DFT results

compound & case & theory & remark & result \\
\hline
clean amorphous HfO$_{2}$ & reaction MoO2Cl2 → MoO2Cl* + Cl* at a full inhibitor layer of aniline (bound by aniline → C6H6N* + H*; 1.7 per nm²), less one molecule per cell,, 1.19 nm² periodic slab, gas held at 10 Pa & transition-state theory on optB88-vdW//r²SCAN+rVV10 & not checked against measurements; an upper limit; one patch of a glass that a learned potential made; the reference layer relaxed to a lower form; with estimated vibrations & base-10 logarithm of the reactive sticking coefficient, 400 °C 0.0 \\
bare TiN(100) slab & reaction [C5HF6O2]* + MoO2Cl2 → Cl* + [C5HF6O2]MoO2Cl* at a full inhibitor layer of hexafluoroacetylacetone (enol) (bound by Hhfac → C5HO2F6* + ½ H2; 2.8 per nm²), less one molecule per cell,, 1.78 nm² periodic slab, gas held at 10 Pa & transition-state theory on optB88-vdW//r²SCAN+rVV10 & not checked against measurements; from a constrained structure, not a true saddle; its electronic state is in doubt; no saddle was found; with estimated vibrations & base-10 logarithm of the reactive sticking coefficient, 400 °C 0.0 \\
amorphous SiO2 with 4.1 OH per nm² & reaction O-H* + Ni(dmap)2 → O-Ni(dmap)* + Hdmap (Ni(dmap)2 = bis(1-dimethylamino-2-propoxo)nickel) at a full inhibitor layer of (dimethylamino)trimethylsilane (bound by SiMe3(NMe2) + H* → SiC3H9* + C2H7N; 2.8 per nm²), less one molecule per cell,, 1.45 nm² cell, gas at 10 Pa & transition-state theory on r²SCAN+rVV10 & not checked against measurements; no saddle was found; one patch of a glass that a learned potential made; the products lie above the transition state; the slab has a lower form; with estimated vibrations & base-10 logarithm of the reactive sticking coefficient, 250 °C -5.5 \\
clean Cu(111) & reaction AlHMe2 → AlMe2* + H* (AlHMe2 = hydridodimethylaluminium) at a full inhibitor layer of aniline (bound by aniline → C6H6N* + ½ H2; 5.4 per nm²), less one molecule per cell,, 1.48 nm² periodic slab, gas held at 10 Pa & transition-state theory on r²SCAN+rVV10 & not checked against measurements; with estimated vibrations & base-10 logarithm of the reactive sticking coefficient, 250 °C 0.0 \\